Calculated properties

amorphous phase of CaMgSi2O6, reaction Ca-O + HF → Ca-F + H-O of one molecule with one Ca-O bond, at one 2.43 Å bond picked as typical, with the attacked Ca bonded to 7 O, and the leaving O to 1 Si and 3 Ca at angles of 105°, 110° and 117° to the bond, at the transition state by r2SCAN+rVV10 (remark: a learned potential made the glass; other bonds change too) => Bader charge of the attacked Ca 1.63 e, Bader charge of the leaving O -1.60 e, Bader charge of the molecule's F -0.80 e, Bader charge of the transferred H 0.74 e